{"compound": "amorphous InGaZnO4 of low density (5.53 g/cm³)", "system": "O atom (bonded to 2 In and 2 Zn; 2.23 Å from the defect) at an O vacancy (charge +2; the missing O was bonded to 2 In and 2 Zn; nearest metals In at 2.0 Å, Zn at 2.5 Å, In at 2.6 Å, Zn at 3.1 Å and Zn at 3.3 Å)", "method": "HSE06 on r2SCAN geometries", "remark": "such values missed their lab check; a learned potential made the glass; includes a lasting rearrangement of the glass", "nuclear quadrupole coupling constant C_Q of ¹⁷O [MHz]": -2.56}